{"formula": "Ir3V", "sg": "Pm-3m", "case": "(311) surface plane, d_slab = 5.7 Å", "xc": "PBEsol", "workfunction [eV]": 4.8}
{"formula": "Sn2HfS4Se2", "sg": "C2/m", "xc": "optB86b-vdW", "effective mass of electrons [m₀]": 0.78}
{"formula": "Zn4AuPt3", "sg": "P4/mmm", "case": "(110) surface plane, d_slab = 4.0 Å", "xc": "PBEsol", "electronic density of states near the Fermi level (within about 0.2 eV) [states/eV per atom]": 0.416}
{"formula": "B4PAsSb2", "sg": "I-42m", "case": "neutral Sb-on-As antisite, 32-atom cell", "xc": "r2SCAN", "mean radial displacement of the defect's first coordination shell (positive outward) [angstrom]": 0.113, "displacement d_max of the most displaced host atom [angstrom]": 0.114}
{"formula": "CoCsF3", "sg": "P63/mmc", "case": "(11-20) surface plane, d_slab = 6.2 Å", "xc": "HSE06", "remark": "doubtful: the cells may be in different spin or electronic states, so their differences needn't come from the stated change", "conduction band minimum below the vacuum level [eV]": 1.5}
{"formula": "CaAuAs", "sg": "P63mc", "case": "(11-20) surface, 4.4 Å film", "xc": "PBEsol", "calculated band gap Eg [eV]": 0.5}
{"formula": "TaZrSe4", "sg": "P-3m1", "xc": "HSE06+D3(BJ)", "electronic density of states near the Fermi level (within about 0.4 eV) [states/eV per atom]": 0.284}
{"formula": "Zn3Hg2Te5", "sg": "Cm", "case": "(010) surface plane, d_slab = 8.8 Å", "xc": "LDA", "remark": "doubtful: it includes the strain energy of another functional's geometry", "surface energy σ [J/m2]": 0.3}